DFT results

Crystal  Case  Functional  Remark  Log10 of the equilibrium fractional coverage by the intact molecule, ignoring reactions (250 °C)
OH-terminated amorphous SiO2 (4.1 OH nm⁻²)  bis(cyclopentadienyl)cobalt adsorbed on a full inhibitor layer of acetic acid (bound by AcOH + OH* → C2H3O2* + H2O; 3.4 per nm²), less one molecule per cell,, 1.45 nm² cell, gas at 10 Pa  transition-state theory on optB88-vdW//r2SCAN+rVV10  not checked against measurements; one patch of a glass that a learned potential made; the slab has a lower form; with estimated vibrations  -5.0